Simulation summary

r2SCAN+D4 run on selenium dioxide (P-1, triclinic) finished: lattice energy = 126.1 kJ/mol, lattice energy without the dispersion term = 85.9 kJ/mol
r2SCAN+D4 run on thiophosphoryl fluoride (Pnma, orthorhombic) finished: lattice energy = 33.8 kJ/mol
PBE+D3 run on antimony pentachloride (P63/mmc, hexagonal) finished: lattice energy = 60.8 kJ/mol
r2SCAN+D4 run on HgTaBr7 (P1, triclinic) finished: lattice energy = 99.4 kJ/mol
r2SCAN+D4 run on WAsOF7 (P21/m) finished: lattice energy = 90.8 kJ/mol
r2SCAN+D4 run on P2S18 (C2, monoclinic) finished: lattice energy = 155.4 kJ/mol
r2SCAN+rVV10 run on diborane (P21/c, monoclinic) finished: lattice energy = 25.4 kJ/mol
r2SCAN+rVV10 run on AsF5 (P63/mmc) finished: lattice energy = 48.1 kJ/mol
r2SCAN+rVV10 run on PtGa2Br8 (C2/m, monoclinic) finished: lattice energy = 142.0 kJ/mol
r2SCAN+D4 run on phosphorus oxybromide (Pnma, orthorhombic) finished: lattice energy = 64.0 kJ/mol
r2SCAN+D4 run on AuI2Br (P21/c) finished: lattice energy = 145.3 kJ/mol
r2SCAN+D4 run on AlICl2 (C2/m, monoclinic) finished: lattice energy = 72.6 kJ/mol
r2SCAN+D4 run on AuPClF3 (P21/m) finished: lattice energy = 90.0 kJ/mol
r2SCAN+rVV10 run on chlorine trifluoride (Pnma, orthorhombic) finished: lattice energy = 53.7 kJ/mol
r2SCAN+D4 run on CH4O2Se (P-1, triclinic) finished: lattice energy = 117.0 kJ/mol, lattice energy without the dispersion term = 91.4 kJ/mol
r2SCAN+D4 run on GaCH3Cl2 (C2/m, monoclinic) finished: lattice energy = 88.6 kJ/mol
r2SCAN+rVV10 run on P5N5Br10 (P1, triclinic) finished: lattice energy = 145.1 kJ/mol
r2SCAN+D4 run on gallium tribromide (I222, orthorhombic) finished: lattice energy = 137.5 kJ/mol
PBE+D3 run on Ga(BH4)Cl2 (P21/m) finished: lattice energy = 56.0 kJ/mol
r2SCAN+D4 run on PtCOCl2 (P42/m) finished: lattice energy = 78.8 kJ/mol